When Mg8IrPd2 (space group Immm) is calculated with r2SCAN, the plasma energy is 5.15 eV, the root-mean-square Fermi velocity is 7.07 ×10⁵ m/s, the electrical resistivity times electron MFP is 13.7 ×10⁻¹⁶ Ω m², the lowest free-carrier plasma energy is 4.08 eV, the maximum plasma energy ħω_p is 5.66 eV and the ρ0λ along the best axis is 11.4 ×10⁻¹⁶ Ω m².
We ran r2SCAN on Ca3Y3N5 (space group P-1) and found that its shortest Y–N distance is 2.21 angstrom and its shortest Ca–N distance is 2.32 angstrom.